DFT results

rhombohedral potassium sodium mercury bromide (KNaHg2Br6) [R-3], neutral vacancy on the Hg sublattice (V_Hg), supercell size: 40 atoms, reference: pure elements; AM05 (remark: doubtful: it includes the strain energy of another functional's geometry); formation enthalpy 2.94 eV
trigonal barium rhodium bismuth oxide (BaRhBiO6) [P312], neutral interstitial Ba (Ba_i), supercell size: 27 atoms, reference: pure elements; r2SCAN meta-GGA; formation enthalpy -4.53 eV
rhombohedral Rh3Cu5 intermetallic [R-3m], neutral vacancy on the Cu sublattice (V_Cu) (site 1 of 3), 32-atom supercell, Cu-rich conditions; r2SCAN meta-GGA; formation enthalpy 1.70 eV
PtCuPS2 [Cmc21], neutral Cu-on-Pt antisite, 30-atom cell, from the pure elements; optPBE-vdW (remark: doubtful: it includes the strain energy of another functional's geometry); formation enthalpy 1.90 eV